Calculated properties

Formula; Symmetry; Functional; p-type Fermi surface complexity factor Nv*K* at 10²⁰ cm⁻³ and 300 K
tetragonal InTe; -; Boltzmann transport at a constant relaxation time (r2SCAN's bands fitted to HSE06's, with spin-orbit coupling); 1.2
rhombohedral La2GeTe; R-3m; Boltzmann transport at a constant relaxation time (r2SCAN's bands fitted to HSE06's, with spin-orbit coupling); 1.8
wurtzite HgTe; P63mc; Boltzmann transport at a constant relaxation time (r2SCAN's bands fitted to HSE06's, with spin-orbit coupling); 1.1